- intermetallic CaCu<sub>2</sub>Al [R-3m], using the BaCu<sub>2</sub>Al cell parameters: DFT-PBEsol elastic stiffness constant C<sub>13</sub> -5.68 GPa, elastic stiffness constant C<sub>33</sub> 42.39 GPa, elastic stiffness constant C<sub>44</sub> 4.41 GPa, Poisson's ratio (Voigt–Reuss–Hill average) 0.246
- InO [P41212]: DFT-r2SCAN elastic stiffness constant C<sub>13</sub> 57.59 GPa, elastic stiffness constant C<sub>33</sub> 135.1 GPa, elastic stiffness constant C<sub>44</sub> 22.35 GPa, Poisson's ratio (Voigt–Reuss–Hill average) 0.368
- ZrS<sub>2</sub> (zirconium sulfide) [P6<sub>3</sub>mc]: r2SCAN+rVV10 elastic stiffness constant C<sub>13</sub> 9.75 GPa, elastic stiffness constant C<sub>33</sub> 34.90 GPa, elastic stiffness constant C<sub>44</sub> 6.76 GPa, Poisson's ratio (Voigt–Reuss–Hill average) 0.250
- Mg<sub>2</sub>AlTaO<sub>6</sub> (magnesium aluminum tantalum oxide) [R3]: DFT-r2SCAN elastic stiffness constant C<sub>13</sub> 116.6 GPa, elastic stiffness constant C<sub>33</sub> 346.6 GPa, elastic stiffness constant C<sub>44</sub> 112.0 GPa, Poisson's ratio (Voigt–Reuss–Hill average) 0.262, longitudinal wave speed c<sub>L</sub> in a polycrystal 7.820 km s⁻¹, aggregate shear-wave velocity V<sub>S</sub> 4.442 km s⁻¹
- Ba3CaTi4O10 [I4/mmm]: DFT-r2SCAN elastic stiffness constant C<sub>13</sub> 72.25 GPa, elastic stiffness constant C<sub>33</sub> 165.5 GPa, elastic stiffness constant C<sub>44</sub> 69.13 GPa, maximum site-projected spin moment 0.215 Bohr magnetons, Poisson's ratio (Voigt–Reuss–Hill average) 0.261, longitudinal wave speed c<sub>L</sub> in a polycrystal 6.646 km s⁻¹
- intermetallic Zr<sub>2</sub>MnPt<sub>9</sub> [P4/mmm]: DFT-PBEsol elastic stiffness constant C<sub>13</sub> 197.1 GPa, elastic stiffness constant C<sub>33</sub> 346.6 GPa, elastic stiffness constant C<sub>44</sub> 133.2 GPa, maximum site-projected spin moment 3.950 Bohr magnetons, Poisson's ratio (Voigt–Reuss–Hill average) 0.314, longitudinal wave speed c<sub>L</sub> in a polycrystal 4.662 km s⁻¹
- In<sub>2</sub>Al<sub>4</sub>As<sub>5</sub>P [P3m1]: DFT-r2SCAN elastic stiffness constant C<sub>13</sub> 34.77 GPa, elastic stiffness constant C<sub>33</sub> 152.0 GPa, elastic stiffness constant C<sub>44</sub> 31.18 GPa, Poisson's ratio (Voigt–Reuss–Hill average) 0.271, empirically estimated Vickers hardness 5.815 GPa, longitudinal wave speed c<sub>L</sub> in a polycrystal 5.368 km s⁻¹
- AlInSi<sub>2</sub>S<sub>6</sub> [P312]: rev-vdW-DF2 elastic stiffness constant C<sub>13</sub> 8.04 GPa, elastic stiffness constant C<sub>33</sub> 35.27 GPa, elastic stiffness constant C<sub>44</sub> 6.21 GPa, Poisson's ratio (Voigt–Reuss–Hill average) 0.268
- Ni3Sb [I4/mmm]: DFT-r2SCAN elastic stiffness constant C<sub>13</sub> 167.0 GPa, elastic stiffness constant C<sub>33</sub> 231.7 GPa, elastic stiffness constant C<sub>44</sub> 73.86 GPa, Poisson's ratio (Voigt–Reuss–Hill average) 0.362, longitudinal wave speed c<sub>L</sub> in a polycrystal 5.171 km s⁻¹, aggregate shear-wave velocity V<sub>S</sub> 2.402 km s⁻¹
- Ba<sub>2</sub>PdTe (barium palladium telluride) [R-3m]: DFT-r2SCAN elastic stiffness constant C<sub>13</sub> 21.92 GPa, elastic stiffness constant C<sub>33</sub> 45.70 GPa, elastic stiffness constant C<sub>44</sub> 21.17 GPa, Poisson's ratio (Voigt–Reuss–Hill average) 0.272, longitudinal wave speed c<sub>L</sub> in a polycrystal 3.075 km s⁻¹, aggregate shear-wave velocity V<sub>S</sub> 1.720 km s⁻¹
- SrLa<sub>2</sub>SnO<sub>6</sub> (strontium lanthanum tin oxide) [R-3]: SG4 elastic stiffness constant C<sub>13</sub> 38.10 GPa, elastic stiffness constant C<sub>33</sub> 137.2 GPa, elastic stiffness constant C<sub>44</sub> 38.31 GPa, Poisson's ratio (Voigt–Reuss–Hill average) 0.281, longitudinal wave speed c<sub>L</sub> in a polycrystal 5.035 km s⁻¹, aggregate shear-wave velocity V<sub>S</sub> 2.776 km s⁻¹
- La<sub>2</sub>Se<sub>2</sub>HF [P-6m2]: DFT-r2SCAN elastic stiffness constant C<sub>13</sub> 42.50 GPa, elastic stiffness constant C<sub>33</sub> 121.2 GPa, elastic stiffness constant C<sub>44</sub> 48.27 GPa, Poisson's ratio (Voigt–Reuss–Hill average) 0.250, longitudinal wave speed c<sub>L</sub> in a polycrystal 4.847 km s⁻¹, aggregate shear-wave velocity V<sub>S</sub> 2.797 km s⁻¹
- chalcopyrite CuGaS2 [I-42d]: DFT-r2SCAN elastic stiffness constant C<sub>13</sub> 71.28 GPa, elastic stiffness constant C<sub>33</sub> 119.7 GPa, elastic stiffness constant C<sub>44</sub> 52.59 GPa, Poisson's ratio (Voigt–Reuss–Hill average) 0.307, longitudinal wave speed c<sub>L</sub> in a polycrystal 5.611 km s⁻¹, aggregate shear-wave velocity V<sub>S</sub> 2.960 km s⁻¹
- intermetallic FeCoPd<sub>6</sub> [P4/mmm]: DFT-PBEsol elastic stiffness constant C<sub>13</sub> 170.6 GPa, elastic stiffness constant C<sub>33</sub> 257.9 GPa, elastic stiffness constant C<sub>44</sub> 105.5 GPa, maximum site-projected spin moment 3.196 Bohr magnetons, magnetocrystalline anisotropy energy E<sub>MCA</sub> (positive favors an easy axis) -0.046 meV/atom, magnetocrystalline anisotropy energy density (positive for an easy axis) -0.527 MJ/m³
- Rn [P6<sub>3</sub>/mmc]: r2SCAN+D3(BJ) elastic stiffness constant C<sub>13</sub> 1.40 GPa, elastic stiffness constant C<sub>33</sub> 7.01 GPa, elastic stiffness constant C<sub>44</sub> 1.69 GPa, Poisson's ratio (Voigt–Reuss–Hill average) 0.249
- Rb2K2CdP2 [R-3m]: DFT-r2SCAN elastic stiffness constant C<sub>13</sub> 6.77 GPa, elastic stiffness constant C<sub>33</sub> 39.56 GPa, elastic stiffness constant C<sub>44</sub> 5.26 GPa, Poisson's ratio (Voigt–Reuss–Hill average) 0.294, longitudinal wave speed c<sub>L</sub> in a polycrystal 3.190 km s⁻¹, aggregate shear-wave velocity V<sub>S</sub> 1.725 km s⁻¹
- CaBi2S4 [R-3m]: DFT (LDA) elastic stiffness constant C<sub>13</sub> 38.56 GPa, elastic stiffness constant C<sub>33</sub> 70.24 GPa, elastic stiffness constant C<sub>44</sub> 42.90 GPa, Poisson's ratio (Voigt–Reuss–Hill average) 0.256
- MgYAg2 [P4/mmm]: DFT-PBEsol elastic stiffness constant C<sub>13</sub> 62.64 GPa, elastic stiffness constant C<sub>33</sub> 104.4 GPa, elastic stiffness constant C<sub>44</sub> 33.08 GPa, Poisson's ratio (Voigt–Reuss–Hill average) 0.341, longitudinal wave speed c<sub>L</sub> in a polycrystal 3.928 km s⁻¹, aggregate shear-wave velocity V<sub>S</sub> 1.929 km s⁻¹
- Zr<sub>3</sub>Pt<sub>4</sub>As<sub>4</sub> (zirconium platinum arsenide) [I-42m]: DFT-PBEsol elastic stiffness constant C<sub>13</sub> 106.8 GPa, elastic stiffness constant C<sub>33</sub> 168.0 GPa, elastic stiffness constant C<sub>44</sub> 51.61 GPa, Poisson's ratio (Voigt–Reuss–Hill average) 0.350, longitudinal wave speed c<sub>L</sub> in a polycrystal 4.291 km s⁻¹, aggregate shear-wave velocity V<sub>S</sub> 2.061 km s⁻¹
- ScHfTaO<sub>6</sub> (scandium hafnium tantalum oxide) [P-31c]: DFT-PBEsol elastic stiffness constant C<sub>13</sub> 114.0 GPa, elastic stiffness constant C<sub>33</sub> 199.4 GPa, elastic stiffness constant C<sub>44</sub> 92.35 GPa, Poisson's ratio (Voigt–Reuss–Hill average) 0.286, longitudinal wave speed c<sub>L</sub> in a polycrystal 6.210 km s⁻¹, aggregate shear-wave velocity V<sub>S</sub> 3.402 km s⁻¹
- ZnTiGa2 [P4/mmm], on the lattice of MgTiGa2: DFT-r2SCAN elastic stiffness constant C<sub>13</sub> 40.07 GPa, elastic stiffness constant C<sub>33</sub> 170.8 GPa, elastic stiffness constant C<sub>44</sub> 44.97 GPa, Poisson's ratio (Voigt–Reuss–Hill average) 0.220, longitudinal wave speed c<sub>L</sub> in a polycrystal 4.759 km s⁻¹, aggregate shear-wave velocity V<sub>S</sub> 2.852 km s⁻¹
- InGaS<sub>2</sub> (indium gallium sulfide) [P3m1]: rev-vdW-DF2 elastic stiffness constant C<sub>13</sub> 11.68 GPa, elastic stiffness constant C<sub>33</sub> 35.63 GPa, elastic stiffness constant C<sub>44</sub> 10.75 GPa, Poisson's ratio (Voigt–Reuss–Hill average) 0.248
- ScGaAl2O6 [P-3m1]: DFT-PBEsol elastic stiffness constant C<sub>13</sub> 131.3 GPa, elastic stiffness constant C<sub>33</sub> 341.1 GPa, elastic stiffness constant C<sub>44</sub> 127.7 GPa, Poisson's ratio (Voigt–Reuss–Hill average) 0.289, longitudinal wave speed c<sub>L</sub> in a polycrystal 8.882 km s⁻¹, aggregate shear-wave velocity V<sub>S</sub> 4.840 km s⁻¹
- Mn<sub>2</sub>Ti<sub>2</sub>CSi<sub>2</sub> [I4/mmm], using the Mn<sub>2</sub>Zr<sub>2</sub>CSi<sub>2</sub> cell parameters: DFT-PBEsol elastic stiffness constant C<sub>13</sub> 31.53 GPa, elastic stiffness constant C<sub>33</sub> 199.0 GPa, elastic stiffness constant C<sub>44</sub> 53.96 GPa, maximum site-projected spin moment 0.995 Bohr magnetons, Poisson's ratio (Voigt–Reuss–Hill average) 0.222, longitudinal wave speed c<sub>L</sub> in a polycrystal 6.816 km s⁻¹